MVS gives HfLuB4 [Pmmm] a density of states within about 0.2 eV of the Fermi energy of 0.175 states/eV per atom.
PBEsol gives HfPdAl2 [P4/mmm] a Debye temperature (elastic) of 373.0 K.
r²SCAN gives SrHfV2O8 [C2/m] (+0.75% [001] uniaxial strain) a lowest optical phonon frequency at Γ (imaginary shown as negative) of 31.79 cm^-1, a direction-averaged optical dielectric constant of 3.594 and an isotropically averaged refractive index n(λ → ∞) of 1.896.
PBEsol predicts that HgHBr [P1] has a direction-averaged optical dielectric constant of 3.932 and an isotropically averaged refractive index n(λ → ∞) of 1.983.
r²SCAN+D3(BJ) gives LiYI4 [C2/m] (remark: without LO-TO splitting) a highest phonon wavenumber at q = 0 (without LO–TO splitting) of 235 cm^-1.
HSE06 gives MgBe3Se3Te [Pmm2] a calculated band gap of 2.93 eV.
r²SCAN predicts that Ag2HfSe3 [Imm2] has a volume per atom of 27.5 Å^3/atom.
HSE06 predicts that Ba2Pt2RhAuB4 [C222] has a lowest optical phonon frequency at Γ (imaginary shown as negative) of 48.23 cm^-1.
MS2 predicts that HfPtS2Se2 [P3m1] (remark: doubtful: it includes the strain energy of another functional's geometry) has a formation enthalpy of -0.93 eV atom⁻¹.
GFN1-xTB (tight binding) gives In3Ga2AlP6 [P-4m2] a lowest optical phonon frequency at Γ (imaginary shown as negative) of 45.44 cm^-1.
r²SCAN gives PtIr [Pmmn] a speed of sound (shear waves, polycrystal) of 2.560 km/s and a Debye temperature (elastic) of 347.0 K.
HSE06 gives ZrPt2S2Se4 [C2/m] an electron effective mass m* of 0.78 m_0.
LDA predicts that As4S3O [P1] ((001) biaxial strain, ε = -3%) has an energy difference ΔE with respect to the unstrained lattice of 12.68 meV per atom and an average in-plane stress (tensile positive) of -3.556 GPa.
TASK predicts that InGaSTe [Pm] ((001) biaxial strain, ε = -2%) has a calculated direct gap Eg,dir of 1.711 eV.
r²SCAN gives HgZn4S5 [I-4] a hole effective mass (harmonic mean over directions) of 0.365 m_0.
LDA predicts that niobium arsenide (NbAs) [I41md] (+5.4% shear, axes [100] and [001]) has a lowest optical phonon frequency at Γ (imaginary shown as negative) of 151.2 cm^-1.
PBEsol predicts that Mg2Y2LuIn [P-3m1] (+1.5% biaxial strain in the (0001) plane, other dimensions held) (remark: without LO-TO splitting) has a highest phonon wavenumber at q = 0 (without LO–TO splitting) of 238 cm^-1.
r²SCAN predicts that La3YSc2Se3S3 [Cm] has a ⟨dNN⟩ (Sc site, 6-fold coordination) of 2.724 angstrom.
r²SCAN predicts that Sr2Co2GaGe [P4mm] (remark: doubtful: it relaxed to a cell whose proportions differ from the given one's by over 8%) has a formation enthalpy of -0.27 eV atom⁻¹.
PET-OMAD-S (machine-learned potential) gives magnesium germanium nitride (MgGeN2) [P3m1] a formation enthalpy of -0.49 eV atom⁻¹.
PET-OMat-S (machine-learned potential) gives AgCuHgPbTe4 [I-4] an elastic tensor component C44 of 16.63 GPa, a Poisson's ratio (Voigt–Reuss–Hill average) of 0.364, a longitudinal wave velocity of the polycrystalline aggregate of 2.822 km/s, a speed of sound (shear waves, polycrystal) of 1.306 km/s and a Debye temperature (elastic) of 135.4 K.
MACE-MPA-0 (machine-learned potential) gives Ag2AlGaS3Te [P1] a bulk modulus B of 47 GPa.
Experimentally, unstrained CdTe (zincblende, F-43m) has a band gap of 1.49 eV (298 K, direct). HSE06 predicts that cadmium telluride (CdTe) (+3.38% shear, axes [001] and [110]) has a calculated band gap of 1.42 eV.
AM05 predicts that KRbAsOF5 [Imm2] has an electron effective mass m* of 0.92 m_0.
PET-MAD-S 1.6 (machine-learned potential) gives SrZn2GaSn [Imm2] a volume per atom of 21.9 Å^3/atom.
r²SCAN gives NaAcSeTe [R3m] a ρ of 5.607 g/cc, a nearest-neighbor distance averaged over all atoms of 3.182 angstrom, a lattice parameter a of 4.642 angstrom, a length of lattice vector c of 21.74 angstrom and a ⟨dNN⟩ (Na site, 6-fold coordination) of 3.246 angstrom.
PBEsol gives TaWMo3 [I4mm] a lowest optical phonon frequency at Γ (imaginary shown as negative) of 103.0 cm^-1, a basal-plane ρe-ph at 300 K of 4.362 μΩ·cm, a phonon-limited resistivity along the c axis at 300 K of 5.220 μΩ·cm, an electron-phonon coupling strength λ of 0.198 and an electron mean free path at 300 K of 24.17 nm.
HSE06 predicts that RbErTe2 [R-3m] has a volume per atom of 37.2 Å^3/atom.
PBEsol predicts that TiPdGe [P-62m] ((0001) biaxial strain, ε = +1.2%) (remark: without LO-TO splitting) has a highest phonon wavenumber at q = 0 (without LO–TO splitting) of 262 cm^-1.
AM05 gives Sr2ZnO2Br2 [C2/m] a calculated band gap of 3.73 eV.
HSE06 gives LiSb3O4Cl2 [Amm2] (+3% biaxial strain in the (100) plane) a lowest optical phonon frequency at Γ (imaginary shown as negative) of 41.99 cm^-1.
PBEsol+D3(BJ) gives RbHI2 [I4/mcm] a lowest optical phonon frequency at Γ (imaginary shown as negative) of 17.05 cm^-1.